triclinic Sc₇W₁₂TcO₄₈ in P1 by r²SCAN → rigidity modulus 25 GPa, Young's modulus E 61 GPa